Crystal; Space group; Case; Method; Surface energy σ [J/m²]
Al3CZr3 (311) surface; Fd-3m; -; r2SCAN meta-GGA; 1.9
Fe6Ge6Mg (10-11) surface; P6/mmm; -; r2SCAN meta-GGA; 1.4
Th2Al2C3; Pnnm; (110) surface; DFT (PBEsol); 1.7
Sr8Bi4OF2; I4/mmm; (110) surface; r2SCAN meta-GGA; 0.6
Ba11Bi14Mg8 (100) surface; C2/m; -; r2SCAN meta-GGA; 0.4
ordered CdTe0.8S0.2 (10-10) surface; P3m1; -; r2SCAN+rVV10; 0.3
Al8LuMn4 (100) surface; I4/mmm; -; r2SCAN meta-GGA; 1.6
triclinic perovskite BiNiO3 (-112) surface; -; -; r2SCAN+U; 0.9